Calculated properties

SnSiO4 in Cmmm, (001)-plane biaxial strain: -1.5% by DFT (PBE) => distance from Sn to its farthest first-shell neighbor 2.067 Å, strain perpendicular to the (001) plane 1.049 %
SiSn in Fmmm by DFT (PBEsol) => distance from Sn to its farthest first-shell neighbor 2.761 Å
monoclinic potassium hexabromostannate(IV), (001)-plane biaxial strain: -0.5% by DFT (r2SCAN) => distance from Sn to its farthest first-shell neighbor 2.634 Å, strain perpendicular to the (001) plane 0.541 %
SnGeO4 in Cmmm, ε_[001] = +1.5%, uniaxial by DFT (PBEsol) => distance from Sn to its farthest first-shell neighbor 2.068 Å, mean transverse normal strain -0.515 %
SnWO5 in Pmn21, at 3 GPa by DFT (r2SCAN) => distance from Sn to its farthest first-shell neighbor 2.061 Å, ΔV/V0 -1.619 %
Ag2PdSn in Pm, -1% uniaxial strain along [001] by DFT (PBEsol) => distance from Sn to its farthest first-shell neighbor 3.127 Å, mean transverse normal strain 0.374 %
SnGe in Pmma, -0.8% uniaxial strain along [100] by DFT (PBEsol) => distance from Sn to its farthest first-shell neighbor 2.776 Å, mean transverse normal strain 0.230 %
SnSi5Ge6 in Cm, ε_[100] = -2.4%, uniaxial by DFT (PBE) => distance from Sn to its farthest first-shell neighbor 2.625 Å, mean transverse normal strain 0.435 %
TaSn3Se8 in P2/m, -0.5% biaxial strain in the (010) plane by r²SCAN+D3(BJ) => distance from Sn to its farthest first-shell neighbor 2.758 Å, strain perpendicular to the (010) plane 0.180 %
PtSn4 in Ccce, (001)-plane biaxial strain: -1.2% by DFT (r2SCAN) => distance from Sn to its farthest first-shell neighbor 3.019 Å, strain perpendicular to the (001) plane 0.856 %
Au4In3Sn in Pmm2, (010)-plane biaxial strain: -1.5% by DFT (PBE) => distance from Sn to its farthest first-shell neighbor 3.096 Å
Sn5Si3 in P1 by DFT (PBEsol) => distance from Sn to its farthest first-shell neighbor 3.108 Å
PbSnO2 in Pma2, (001)-plane biaxial strain: -1% by rev-vdW-DF2 => distance from Sn to its farthest first-shell neighbor 2.392 Å, strain perpendicular to the (001) plane 0.390 %
SnMgO2 in P21/m, -1.5% biaxial strain in the (001) plane by DFT (PBEsol) => distance from Sn to its farthest first-shell neighbor 2.273 Å, strain perpendicular to the (001) plane 0.964 %
Sn3S2Se4 in C2/m, (100)-plane biaxial strain: +1.5% by PBE+D3(BJ) => distance from Sn to its farthest first-shell neighbor 2.734 Å, strain perpendicular to the (100) plane -1.518 %
stannous oxide, freestanding sheet, isotropic in-plane strain of -1.6% by DFT (PBEsol) (remark: doubtful) => distance from Sn to its farthest first-shell neighbor 2.163 Å
Ni3Cu3Sn2 in Pmm2, at 6 GPa by DFT (PBE) => distance from Sn to its farthest first-shell neighbor 2.714 Å, ΔV/V0 -3.895 %
SnF2Br2 in Cmmm, (010)-plane biaxial strain: -1.2% by r²SCAN+D3(BJ) => distance from Sn to its farthest first-shell neighbor 2.064 Å, strain perpendicular to the (010) plane 0.299 %
TiSnS2Se2 in P2/m, (100)-plane biaxial strain: -2% by PBE+D3(BJ) => distance from Sn to its farthest first-shell neighbor 2.704 Å, strain perpendicular to the (100) plane 2.764 %
SnSi7C8 in Cm, (001)-plane biaxial strain: -1% by DFT (PBEsol) => distance from Sn to its farthest first-shell neighbor 2.120 Å, strain perpendicular to the (001) plane 0.343 %
WRe2SnTe8 in Pm, at 4 GPa by PBE+D3(BJ) => distance from Sn to its farthest first-shell neighbor 3.349 Å, ΔV/V0 -7.496 %
Sn2Ge3Si3 in Pm, (001)-plane biaxial strain: -2.4% by DFT (r2SCAN) => distance from Sn to its farthest first-shell neighbor 2.629 Å, strain perpendicular to the (001) plane 1.031 %
Pb2Sn2S3Se in Pm, sheared by +4.5% between the [010] and [100] axes by DFT (PBEsol) (remark: doubtful) => distance from Sn to its farthest first-shell neighbor 3.073 Å
PbCdSnTe3 in Cm, ε_[100] = +3%, uniaxial by DFT (PBEsol) => distance from Sn to its farthest first-shell neighbor 3.286 Å, mean transverse normal strain -0.554 %